Task: estimate the r2SCAN result for the B_Si–Hᵢ center in zircon-type HfO₄Si (defect charge of 0) (remark: such values missed their lab check).
Answer: initial-state ΔBE(O 1s) vs. defect-free crystal (single atom at r = 1.4 Å from defect center) 0.17 eV, initial-state ΔBE(O 1s) vs. defect-free crystal (single atom at r = 1.5 Å from defect center) -0.05 eV, initial-state ΔBE(O 1s) vs. defect-free crystal (single atom at r = 1.8 Å from defect center) -0.14 eV, initial-state ΔBE(O 1s) vs. defect-free crystal (single atom at r = 2.1 Å from defect center) -0.10 eV, initial-state ΔBE(O 1s) vs. defect-free crystal (single atom at r = 2.8 Å from defect center) 0.20 eV and initial-state ΔBE(O 1s) vs. defect-free crystal (single atom at r = 2.9 Å from defect center) 0.02 eV

Task: estimate the HSE06 result for Ti on La's site in hexagonal La2O3 (P-3m1) (net spin 1 μB at charge 0 and 0 μB at charge -1, in a metastable form at charge -1) (remark: a lower electronic state was found; such energies were too low in their lab check).
Answer: Franck-Condon photoionization energy for electron release from charge -1 1.31 eV